| Crystal | Symmetry | Theory | Remark | Energy of formation [eV/atom] |
|---|---|---|---|---|
| Ba4As2Se | Fd-3m | r²SCAN | - | -1.56 |
| TiVNi₂Si₄ | I4/mmm | AM05 | doubtful: it includes the strain energy of another functional's geometry | -0.56 |
| In₅Ga₃ | Fmmm | GGA-PBEsol | - | 0.04 |
| Al₆As₅N | P31m | HSE | doubtful: it includes the strain energy of another functional's geometry | -0.66 |
| Ca₃Zn₃Cd | Imm2 | r²SCAN | - | -0.26 |
| Sc2Rh4Pt2B | I4/mmm | GGA-PBEsol | - | -0.89 |
| Fr4Mg2SeS3 | Cm | PET-MAD-S 1.6 (machine-learned potential) | doubtful: it relaxed to a cell whose proportions differ from the given one's by over 8% | -1.43 |
| Na₄Se₃S | P3m1 | GGA-PBEsol | - | -0.80 |
| Rb₆Tl₃As₂P | C2 | PBEsol+D3 | doubtful: it includes the strain energy of another functional's geometry | -0.27 |
| Cu₂SnSiF₁₂ | P1̄ | TM | doubtful: it includes the strain energy of another functional's geometry | -2.36 |
| YCuSi₃ | P2/m | HSE | doubtful: it includes the strain energy of another functional's geometry | -0.45 |
| TiTa5Pt2 | P-4m2 | HSE | - | -0.58 |
| ZnAlNO | Pca2₁ | r2SCAN+D3(BJ)-ATM | - | -1.71 |
| LaPdSi | P63/mmc | DFT-LDA | doubtful: it includes the strain energy of another functional's geometry | -0.90 |
| Cu₂Pt₂NiAl₅ | Amm2 | GGA-PBEsol | - | -0.60 |
| Al₆As₅Se | C2/m | r²SCAN | - | -0.36 |